Simulation summary

rhombohedral tin silicide (Sn3Si5) (space group R3m, no. 160) by MACE-MPA-0 (machine-learned potential) -> c44 25.99 GPa, Voigt-Reuss-Hill Poisson ratio ν_VRH 0.327, empirical-model Hv 4.289 GPa, v_L (polycrystal) 5.247 km s⁻¹, shear sound speed (polycrystalline) 2.661 km s⁻¹, θ_D from elastic constants 300.9 K
MgZnC2N4 (space group R-3m), 1 + 1 superlattice by PET-OMAD-S (machine-learned potential) -> c44 3.06 GPa, Voigt-Reuss-Hill Poisson ratio ν_VRH 0.400
tetragonal yttrium vanadium germanide (YV2Ge2) (space group I4/mmm, no. 139) by PET-OMat-S (machine-learned potential) -> c44 83.26 GPa, Voigt-Reuss-Hill Poisson ratio ν_VRH 0.310
rhombohedral AuBrO2Sr2 (space group R-3m, no. 166) by PET-OMAD-S (machine-learned potential) -> c44 12.65 GPa, Voigt-Reuss-Hill Poisson ratio ν_VRH 0.349, v_L (polycrystal) 3.509 km s⁻¹, shear sound speed (polycrystalline) 1.691 km s⁻¹, θ_D from elastic constants 200.2 K